Q: What does transition-state theory on r2SCAN+rVV10 give for the reaction HfCp(NMe2)3 → Hf(C5H5)(NMe2)2* + NMe2* (with further changes of bonds; HfCp(NMe2)3 = (cyclopentadienyl)tris(dimethylamido)hafnium) on bare NiSi(010), in the setting Pnma, whose b is the shortest axis (1.13 nm² cell, gas at 10 Pa) (remark: this method missed its lab check on sticking probabilities; crowded by its periodic images; other bonds change too; the product can fall back, so it assumes a further step that takes 1 s; the slab has a lower form)?
A: The common logarithm of the net per-site reaction rate in s⁻¹ at 150 °C, competition from other reactions ignored is -2.2, the common logarithm of the net per-site reaction rate in s⁻¹ at 250 °C, competition from other reactions ignored is -2.2, the common logarithm of the net per-site reaction rate in s⁻¹ at 350 °C, competition from other reactions ignored is -2.7 and the common logarithm of the net per-site reaction rate in s⁻¹ at 450 °C, competition from other reactions ignored is -4.9.

Q: What does transition-state theory on HSE06-D3(BJ)//r2SCAN+rVV10 give for the reaction O-[C3H9Si]* + GaCl3 → O-GaCl2* + [C3H9Si]Cl at a full inhibitor layer of (dimethylamino)trimethylsilane (bound by SiMe3(NMe2) + H* → SiC3H9* + C2H7N; 2.8 per nm²) on a-SiO<sub>2</sub> (4.1 OH/nm²) (1.45 nm² supercell, gas pressure 10 Pa) (remark: not checked against measurements; one patch of a glass that a learned potential made; the slab has a lower form; with estimated vibrations)?
A: The common logarithm of the net per-site reaction rate in s⁻¹ at 150 °C, competition from other reactions ignored is -12.0, the common logarithm of the net per-site reaction rate in s⁻¹ at 250 °C, competition from other reactions ignored is -9.9 and the common logarithm of the net per-site reaction rate in s⁻¹ at 350 °C, competition from other reactions ignored is -8.5.

Q: What does transition-state theory on HSE06-D3(BJ)//r2SCAN+rVV10 give for the reaction O-[C3H9Si]* + MoCl5 → O-MoCl4* + [C3H9Si]Cl at a full inhibitor layer of (dimethylamino)trimethylsilane (bound by SiMe3(NMe2) + H* → SiC3H9* + C2H7N; 3.3 per nm²) on Si0.5Ge0.5(100), with OH on each dimer's Si and H on its Ge, on alternate sides of the row (1.22 nm² cell, gas at 10 Pa) (remark: not checked against measurements; a higher saddle may lie on the way; an electron may have moved between the precursor and the surface; from a constrained structure, not a true saddle; its electronic state is in doubt; one random arrangement of the alloy; with estimated vibrations)?
A: The common logarithm of the net per-site reaction rate in s⁻¹ at 250 °C, competition from other reactions ignored is -29.9, the common logarithm of the net per-site reaction rate in s⁻¹ at 400 °C, competition from other reactions ignored is -23.3 and the common logarithm of the net per-site reaction rate in s⁻¹ at 550 °C, competition from other reactions ignored is -19.0.

Q: What does transition-state theory on optB88-vdW//r2SCAN+rVV10 give for the reaction HfCl4 → HfCl3* + Cl* at a full inhibitor layer of aniline (bound by aniline → aniline*; 1.3 per nm²) on bare Ir(111) (1.59 nm² cell, gas at 10 Pa) (remark: not checked against measurements; the product can fall back, so it assumes a further step that takes 1 s; with estimated vibrations)?
A: The common logarithm of the net per-site reaction rate in s⁻¹ at 150 °C, competition from other reactions ignored is 1.2, the common logarithm of the net per-site reaction rate in s⁻¹ at 250 °C, competition from other reactions ignored is 1.1 and the common logarithm of the net per-site reaction rate in s⁻¹ at 350 °C, competition from other reactions ignored is 1.1.

Q: What does transition-state theory on optB88-vdW//r2SCAN+rVV10 give for the reaction NiCp2 → C10H9Ni* + H* (by C-H scission; NiCp2 = bis(cyclopentadienyl)nickel) at a full inhibitor layer of aniline (bound by aniline → C6H6N* + ½ H2; 5.4 per nm²), less one molecule per cell, on clean Cu(111) (1.48 nm² supercell, gas pressure 10 Pa) (remark: not checked against measurements; assumes that the H is carried off; with estimated vibrations)?
A: The common logarithm of the net per-site reaction rate in s⁻¹ at 150 °C, competition from other reactions ignored is -28.4, the common logarithm of the net per-site reaction rate in s⁻¹ at 250 °C, competition from other reactions ignored is -22.9 and the common logarithm of the net per-site reaction rate in s⁻¹ at 350 °C, competition from other reactions ignored is -19.1.

Task: estimate the transition-state theory on r2SCAN+rVV10 result for the reaction [C8H17O3P]H* + Ru(EtCp)2 → [C8H17O3P]Ru(EtCp)* + EtCpH (Ru(EtCp)2 = bis(ethylcyclopentadienyl)ruthenium) at a full inhibitor layer of octylphosphonic acid (bound by OctPO3H2 + NH2* → PC8H18O3* + NH3; 4.3 per nm²), less one molecule per cell, on amorphous Si3N4 with 4.3 NH2 and 4.3 NH per nm² (1.16 nm² cell, gas at 10 Pa) (remark: not checked against measurements; from a constrained structure, not a true saddle; its edge-sharing tetrahedra may be unusually reactive; one patch of a glass that a learned potential made; the product can fall back, so it assumes a further step that takes 1 s; the reference layer relaxed to a lower form; the separated products may be too high; the slab has a lower form; with estimated vibrations).
Answer: common logarithm of the net per-site reaction rate in s⁻¹ at 150 °C, competition from other reactions ignored -25.4, common logarithm of the net per-site reaction rate in s⁻¹ at 250 °C, competition from other reactions ignored -22.9 and common logarithm of the net per-site reaction rate in s⁻¹ at 350 °C, competition from other reactions ignored -18.7

Task: estimate the transition-state theory on optB88-vdW//r2SCAN+rVV10 result for the reaction HfCl4 → HfCl3* + Cl* at a full inhibitor layer of p-toluidine (bound by toluidine → C7H8N* + ½ H2; 1.9 per nm²) on clean Ru(0001) (1.57 nm² supercell, gas pressure 10 Pa) (remark: not checked against measurements; an unconfirmed saddle; the inhibitors move aside, over an unknown barrier; the product can fall back, so it assumes a further step that takes 1 s; the top may be a constrained point on the way into the layer; with estimated vibrations).
Answer: common logarithm of the net per-site reaction rate in s⁻¹ at 150 °C, competition from other reactions ignored 2.7, common logarithm of the net per-site reaction rate in s⁻¹ at 250 °C, competition from other reactions ignored -0.3 and common logarithm of the net per-site reaction rate in s⁻¹ at 350 °C, competition from other reactions ignored -2.4

Q: What does transition-state theory on r2SCAN+rVV10 give for the reaction C6H11O* + H* → C6H12O at a full inhibitor layer of 3-hexyne (bound by hexyne + H* → C6H11*; 3.1 per nm²) on O-terminated TiN(111) with 1 ML O on the sites of the next N layer and H on 1/3 of the O atoms (simulation cell cross-section 1.62 nm²) (remark: this method missed its lab check on layers' densities and losses; the loss may only thin the layer)?
A: The common logarithm of the net per-site reaction rate in s⁻¹ at 150 °C, competition from other reactions ignored is -10.0, the common logarithm of the net per-site reaction rate in s⁻¹ at 250 °C, competition from other reactions ignored is -4.4, the common logarithm of the net per-site reaction rate in s⁻¹ at 350 °C, competition from other reactions ignored is -1.0 and the common logarithm of the net per-site reaction rate in s⁻¹ at 450 °C, competition from other reactions ignored is 1.1.

Task: estimate the transition-state theory on r2SCAN+rVV10 result for the reaction O-H* + HfCp(NMe2)3 → O-Hf(C5H5)(NMe2)2* + HNMe2 (HfCp(NMe2)3 = (cyclopentadienyl)tris(dimethylamido)hafnium) at a full inhibitor layer of 1-octanethiol (bound by OctSH + OH* → C8H17S* + H2O; 4.2 per nm²) on a-HfO<sub>2</sub> (6.7 OH/nm²) (1.19 nm² supercell, gas pressure 10 Pa) (remark: not checked against measurements; from a constrained structure, not a true saddle; one patch of a glass that a learned potential made; the final products' energy is unknown; with estimated vibrations).
Answer: common logarithm of the net per-site reaction rate in s⁻¹ at 150 °C, competition from other reactions ignored -149.3, common logarithm of the net per-site reaction rate in s⁻¹ at 250 °C, competition from other reactions ignored -122.2 and common logarithm of the net per-site reaction rate in s⁻¹ at 350 °C, competition from other reactions ignored -103.7

Q: What does transition-state theory on optB88-vdW//r2SCAN+rVV10 give for the reaction Ru(tmm)(CO)3 → RuC6H6O2* + CO* (Ru(tmm)(CO)3 = tricarbonyl(trimethylenemethane)ruthenium) at a full inhibitor layer of (dimethylamino)trimethylsilane (bound by SiMe3(NMe2) → SiC3H9* + C2H6N*; 1.1 per nm²), less one molecule per cell, on O-precovered Mo(110) (θ = 0.5 ML, threefold hollows, 2×1 structure) (1.82 nm² supercell, gas pressure 10 Pa) (remark: not checked against measurements; from a constrained structure, not a true saddle; the product can fall back, so it assumes a further step that takes 1 s; with estimated vibrations)?
A: The common logarithm of the net per-site reaction rate in s⁻¹ at 150 °C, competition from other reactions ignored is -8.8, the common logarithm of the net per-site reaction rate in s⁻¹ at 250 °C, competition from other reactions ignored is -10.0 and the common logarithm of the net per-site reaction rate in s⁻¹ at 350 °C, competition from other reactions ignored is -10.9.

Q: What does transition-state theory on HSE06-D3(BJ)//r2SCAN+rVV10 give for the reaction Ru(tmm)(CO)3 → Ru(tmm)(CO)2* + CO (Ru(tmm)(CO)3 = tricarbonyl(trimethylenemethane)ruthenium) at a full inhibitor layer of acetic acid (bound by AcOH + OH* → C2H3O2* + H2O; 4.1 per nm²) on amorphous MoO<sub>3</sub>, OH coverage 4.1 nm⁻² (native MoOx model) (1.46 nm² supercell, gas pressure 10 Pa) (remark: not checked against measurements; a structure isn't fully relaxed; from a constrained structure, not a true saddle; one patch of a glass that a learned potential made; the reference layer relaxed to a lower form; with estimated vibrations)?
A: The common logarithm of the net per-site reaction rate in s⁻¹ at 150 °C, competition from other reactions ignored is -13.7, the common logarithm of the net per-site reaction rate in s⁻¹ at 250 °C, competition from other reactions ignored is -11.0 and the common logarithm of the net per-site reaction rate in s⁻¹ at 350 °C, competition from other reactions ignored is -9.2.

Task: estimate the transition-state theory on rev-vdW-DF2//r2SCAN+rVV10 result for the reaction O-H* + MoO2Cl2 → O-MoOCl2(OH)* on hydroxylated rutile-type SnO<sub>2</sub>(110) with 4.7 μ1-OH and 4.7 μ2-OH per nm² (1.29 nm² supercell, gas pressure 10 Pa) (remark: this method missed its lab check on sticking probabilities; a lower path may exist; other bonds change too; sensitive to the slab's thickness; the product can fall back, so it assumes a further step that takes 1 s; the product is barely a minimum; with estimated vibrations).
Answer: common logarithm of the net per-site reaction rate in s⁻¹ at 150 °C, competition from other reactions ignored -6.5, common logarithm of the net per-site reaction rate in s⁻¹ at 250 °C, competition from other reactions ignored -7.9, common logarithm of the net per-site reaction rate in s⁻¹ at 350 °C, competition from other reactions ignored -8.8 and common logarithm of the net per-site reaction rate in s⁻¹ at 450 °C, competition from other reactions ignored -9.4